Simulation summary

crystal, space group, case, functional, remark, result
Lu4S5O3, Cm, -, MACE-MPA-0+D3(BJ) (machine-learned potential), -, E_f -2.3 eV/atom
Y3Ru2Zn(101) slab, "P4/mmm, no. 123", 12.9 Å film, WC, -, work function φ 2.9 eV
Sc3PdAl3Si2, P-62m, "(10-10) surface, 22.8 Å film", r2SCAN+D3(BJ), -, specific surface energy 1.7 J/m2
SrPdSn3, "I4mm, no. 107", "Ba_Sr, 1 in 5", r2SCAN+SOC, doubtful: it includes the strain energy of another functional's geometry, ΔE_sub -0.4 eV
Ba3Rh2BiO9, P-3m1, "neutral O vacancy (next to 1 Rh), 30-atom cell, from the pure elements", DFT-PBEsol, -, E_f 2.1 eV
Mg6TlIn3Ga6, C2, -, DFT (r2SCAN), -, electronic density of states near the Fermi level (within about 0.4 eV) 0.359 states/eV per atom
ordered Mg0.5Zn0.5Ag(110) slab, "Fm-3m, no. 225", 11.3 Å film, BLYP, doubtful: it includes the strain energy of another functional's geometry, specific surface energy 0.4 J/m2
CaPt3P, "Pm, no. 6", "neutral Vac_Pt (9-fold site), 30-atom cell", optB88-vdW, -, electronic density of states near the Fermi level (within about 0.4 eV) 0.451 states/eV per atom
InSb3S6, "Cmc21, no. 36", "atomically thin sheet, 2 layers", DFT (LDA), -, E_vac − E_VBM 6.0 eV
MgAs2O6, P-31m, "neutral As vacancy, 27-atom cell", WC, -, total spin moment per cell 5 μ_B; maximum local spin moment 0.644 μ_B
Sr4O2TeSe, Amm2, -, DFT (LDA), doubtful: it includes the strain energy of another functional's geometry, E_f -2.4 eV/atom
ordered In0.75Al0.25N, "P3m1, no. 156", -, hybrid DFT (HSE06), -, theoretical max. energy gap near E_F 0.969 eV; theoretical HOMO-LUMO energy gap ΔE_HL 0.969 eV